1. α-cristobalite SiO2(101) with 4.9 single silanols per nm², band of the bend of OH bonded to Si (mixed with the Si-O stretch of OH bonded to Si; motion of the slab's own bonds; the 2nd highest in wavenumber of 3 such; one mode per cell) at the reacting site before the step Hf-O-H* + HfCl4 → Hf-O-HfCl3* + HCl (earlier: HfCl4 binds at O-H and loses Cl as HCl, then H2O replaces the grafted group's Cl with OH, releasing HCl (three times)), 1.6 nm² cell: rev-vdW-DF2 (remark: such values missed their lab check in r2SCAN+rVV10) ω_harm 977 cm-1
2. Ru(0001)-(2×2)-O (hcp hollow, 1/4 ML), band of the rock of CH3 bonded to Al (mixed with the rock of CH3 bonded to Al and Ru; the lower in wavenumber of 2 such; one mode per cell) at the reacting site after the step AlMe3 → AlMe2* + Me*, in-plane cell area of 1.0 nm²: r2SCAN+rVV10 (remark: such values missed their lab check in r2SCAN+rVV10; the product may have lower forms) ω_harm 652 cm-1
3. (0001) face of beta-Si3N4 carrying 6.0 OH sites and 6.0 NH sites per nm², band of the bend of NH bonded to two Si (mixed with the antisymmetric Si-N stretch of NH bonded to two Si; 2 modes per cell) at the reacting site after the step O-H* + HfCl4 → O-HfCl3* + HCl, in-plane cell area of 1.5 nm²: r2SCAN+rVV10 (remark: such values missed their lab check in r2SCAN+rVV10; the product may have lower forms) intensity-weighted band centre (harmonic) 1189 cm-1, harmonic frequency of the deuterated isotopologue (D replacing H) 1038 cm-1
4. fully Cl-covered Si(111) surface (one terminal Cl per first-layer Si), band of the Si-Cl stretch of Cl bonded to Si (one mode per cell), in-plane cell area of 1.2 nm²: GGA-PBEsol ω_harm 572 cm-1
5. A-La2O3, O_i–O_i pair, charge -2, at a 6-fold site of O, C1 symmetry, local vibrational mode: the highest of 6, mainly a stretch of O-O: r²SCAN (remark: its lab check passed, but had no case like this) harmonic vibrational wavenumber 925 cm-1, harmonic wavenumber for a supercell of 70 lattice sites with single-k-point sampling 925 cm-1, harmonic frequency with ¹⁸O replacing ¹⁶O at both O sites of the defect 900 cm-1, harmonic wavenumber after ¹⁶O → ¹⁸O isotope substitution at an O site 1.46 Å from the defect O atom 899 cm-1
6. hydroxylated monoclinic HfO2(-111) with terminal and bridging OH densities of 2.3 and 2.3 nm⁻² respectively, band of the C-H stretch of CH2 bonded to Al and C (the lower in wavenumber of 2 such; one mode per cell) at the reacting site after the step O-H* + AlEt3 → O-AlEt2* + C2H6, in-plane cell area of 1.3 nm²: r2SCAN+rVV10 (remark: such values missed their lab check in r2SCAN+rVV10; the product may have lower forms) ω_harm 2896 cm-1, anharmonic wavenumber estimated from a Morse potential 2758 cm-1, harmonic frequency of the deuterated isotopologue (D replacing H) 2114 cm-1
7. clean GaN(10-10) slab, band of the antisymmetric C-H stretch of CH3 bonded to N (the highest in wavenumber of 3 such; 2 modes per cell) at the reacting site after the step Hf(NMe2)4 → Hf(NMe2)3* + NMe2*, in-plane cell area of 1.0 nm²: r2SCAN+rVV10 (remark: the product may have lower forms) intensity-weighted band centre (harmonic) 3137 cm-1, anharmonic wavenumber estimated from a Morse potential 3004 cm-1, harmonic frequency of the deuterated isotopologue (D replacing H) 2321 cm-1
8. hydroxylated m-ZrO2(-111) with 4.5 bridging OH/nm², band of the bend of OH bonded to two Zr (the higher in wavenumber of 2 such; one mode per cell) at the reacting site before the step O-HfCl3* + H2O → O-HfCl2(OH)* + HCl (earlier: HfCl4 binds at O-H and loses Cl as HCl), in-plane cell area of 1.3 nm²: r2SCAN+rVV10 (remark: such values missed their lab check in r2SCAN+rVV10) ω_harm 797 cm-1, harmonic frequency of the deuterated isotopologue (D replacing H) 598 cm-1
9. amorphous InGaZnO4 with 6.9 OH per nm², loss peak (mostly the Si-H stretch of SiH2 bonded to N and O; the lower in wavenumber of 2 such) in the infrared difference spectrum (after less before, reacting groups only, field normal to the surface, 20 cm-1 line width) of the step O-H* + O-SiH2(NHtBu)* → (O)2SiH2* + tBuNH2 (earlier: SiH2(NHtBu)2 binds at O-H and loses NHtBu as tBuNH2), 1.2 nm² cell: r2SCAN+rVV10 (remark: such values missed their lab check in r2SCAN+rVV10; one small patch, and a learned potential made the glass; the product may have lower forms) ω_harm 2156 cm-1
10. iridium(111) carrying a quarter monolayer of oxygen in fcc hollows, (2×2), band of the antisymmetric C-H stretch of CH3 bonded to Pt (6 modes per cell) at the reacting site after the step Pt(MeCp)Me3 → C9H15Pt* + H* (Pt(MeCp)Me3 dissociates at a C-H bond of the ring's methyl), in-plane cell area of 1.0 nm²: rev-vdW-DF2 (remark: such values missed their lab check in r2SCAN+rVV10; the product may have lower forms) intensity-weighted band centre (harmonic) 3032 cm-1